Task: estimate the GGA-PBE result for SnGeSb₂TeSe₄ (Cm, monoclinic) (remark: doubtful: the cell and its end members may not have kept one structure).
Answer: mixing enthalpy with respect to Cm SnGeSb₂Te₅ and Cm SnGeSb₂Se₅ 9.264 meV atom⁻¹